Mo(110)-(2×1) with 0.5 ML of O in threefold hollow sites, surface Mo atom (bonded to 2 O and 10 Mo, and to N of the adsorbate; 1.1 Å below the adsorbate-free surface's top heavy atom; one of 2 alike) beside reacted Ta(NMe2)5 (split into C8H24N4Ta (on Mo and O) and C2H6N (on Mo)), surface concentration Γ = 0.89 nm⁻² / PBEsol ΔSCF on r²SCAN+rVV10 geometries (remark: its lab check passed, but had no case like this; other products may be lower) / BE(Mo 3d5/2) relative to the Fermi edge with single-line experimental calibration: 228.27 eV / molybdenum 3d5/2 core-electron binding energy shift (ΔCEBE) from the same level in the substrate: 0.37 eV